VNiSi [Pnma], -1% biaxial strain in the (010) plane by PET-OMat-S (machine-learned potential) → atomic volume 12 Å³ per atom